First-principles data

Compound, Symmetry, Theory, Remark, "Barrier to splitting gaseous H2 by a learned potential, which relaxed the structures [eV]"
Ni7GaAs2(001) surface, I4/mmm, "PET-MAD, on structures that it relaxed and DFT didn't", on the Ni side of (001), 0.00